Simulation summary

formula & symmetry & system & method & remark & Hf-177 isotropic HFCC [MHz] & ¹⁷⁷Hf dipolar HFC A$_{dip}$ (A∥ = A$_{iso}$ + 2A_dip) [MHz] \\
\hline
HfO2 & Pca21 & Ta on Hf's site next to Y on Hf's site, charge -1, spin 1/2, about C1 symmetry, nucleus: Hf with 7 O at 2.04 to 2.23 Å, 3.45 Å from the atom with the most spin & PBEsol on HSE06 geometries & hardly checked against measurements for such a metal; the electron may be partly the host's own; the isotropic part lacks core polarization & 18.4 & -0.43 \\